We ran HSE06 ΔSCF on r²SCAN geometries on amorphous In-Ga-Zn oxide (In:Ga:Zn = 5:1:3) (defect-free, quenched sample 6) (remark: such values missed their lab check; a learned potential made the glass) and found that its mean O 1s − In 3d core-level binding energy difference minus that of crystalline In2O3 is -0.06 eV, its change in the mean core-level separation Eb(O 1s) − Eb(Ga 2p) compared with the β-Ga2O3 crystal is -0.32 eV and its mean O 1s − Zn 2p core-level binding energy difference minus that of crystalline ZnO is -0.35 eV. When the amorphous phase of In-Ga-Zn-O with 2:3:1 cation stoichiometry (defect-free, quenched sample 5) is calculated with r²SCAN ΔSCF (remark: such values missed their lab check; a learned potential made the glass), the mean O 1s − In 3d core-level binding energy difference minus that of crystalline In2O3 is 0.27 eV, the change in the mean core-level separation Eb(O 1s) − Eb(Ga 2p) compared with the β-Ga2O3 crystal is -0.24 eV and the mean O 1s − Zn 2p core-level binding energy difference minus that of crystalline ZnO is -0.30 eV. We ran r²SCAN ΔSCF on amorphous In-Ga-Zn oxide (In:Ga:Zn = 10:1:1) (defect-free) (remark: such values missed their lab check; a learned potential made the glass) and found that its Δ(mean ΔBE O 1s − In 3d) vs crystalline In2O3, highest among 7 quenched samples is -0.01 eV, its 1-standard-deviation spread of the change in the mean oxygen 1s minus indium 3d binding energy difference over 7 quenched samples is 0.06 eV, its change in the average core-level binding-energy difference O 1s minus Zn 2p from crystalline ZnO, average of 7 quenched samples is -0.55 eV, its change in the mean O 1s − Zn 2p binding-energy difference relative to crystalline ZnO, lowest of 7 quenched samples is -0.68 eV, its Δ(mean ΔBE O 1s − Zn 2p) vs crystalline ZnO, highest among 7 quenched samples is -0.34 eV and its 1-standard-deviation spread of the change in the mean oxygen 1s minus zinc 2p binding energy difference over 7 quenched samples is 0.11 eV. We ran HSE06 ΔSCF on r²SCAN geometries on a-In2O3 (defect-free, quenched sample 6) (remark: such values missed their lab check; a learned potential made the glass) and found that its mean O 1s − In 3d core-level binding energy difference minus that of crystalline In2O3 is -0.10 eV. When the amorphous oxide of In and Ga in the atomic ratio 2:1 (defect-free, quenched sample 5) is calculated with HSE06 ΔSCF on r²SCAN geometries (remark: such values missed their lab check; a learned potential made the glass), the mean O 1s − In 3d core-level binding energy difference minus that of crystalline In2O3 is -0.02 eV and the change in the mean core-level separation Eb(O 1s) − Eb(Ga 2p) compared with the β-Ga2O3 crystal is -0.44 eV. We ran HSE06 ΔSCF on r²SCAN geometries on the amorphous phase of In-Ga-Zn-O with 2:1:1 cation stoichiometry (defect-free, quenched sample 8) (remark: such values missed their lab check; a learned potential made the glass) and found that its mean O 1s − In 3d core-level binding energy difference minus that of crystalline In2O3 is 0.07 eV, its change in the mean core-level separation Eb(O 1s) − Eb(Ga 2p) compared with the β-Ga2O3 crystal is -0.44 eV and its mean O 1s − Zn 2p core-level binding energy difference minus that of crystalline ZnO is -0.49 eV. When the amorphous phase of In-Ga-Zn-O with 4:1:1 cation stoichiometry (defect-free, quenched sample 5) is calculated with r²SCAN ΔSCF (remark: such values missed their lab check; a learned potential made the glass), the mean O 1s − In 3d core-level binding energy difference minus that of crystalline In2O3 is -0.05 eV, the change in the mean core-level separation Eb(O 1s) − Eb(Ga 2p) compared with the β-Ga2O3 crystal is -0.37 eV and the mean O 1s − Zn 2p core-level binding energy difference minus that of crystalline ZnO is -0.52 eV. We ran HSE06 ΔSCF on r²SCAN geometries on the amorphous oxide of In and Zn in the atomic ratio 1:2 (defect-free) (remark: such values missed their lab check; a learned potential made the glass) and found that its change in the average core-level binding-energy difference O 1s minus In 3d from crystalline In2O3, average of 7 quenched samples is -0.05 eV, its change in the mean O 1s − In 3d binding-energy difference relative to crystalline In2O3, lowest of 7 quenched samples is -0.14 eV, its Δ(mean ΔBE O 1s − In 3d) vs crystalline In2O3, highest among 7 quenched samples is 0.02 eV, its 1-standard-deviation spread of the change in the mean oxygen 1s minus indium 3d binding energy difference over 7 quenched samples is 0.06 eV, its change in the average core-level binding-energy difference O 1s minus Zn 2p from crystalline ZnO, average of 7 quenched samples is -0.48 eV and its change in the mean O 1s − Zn 2p binding-energy difference relative to crystalline ZnO, lowest of 7 quenched samples is -0.60 eV.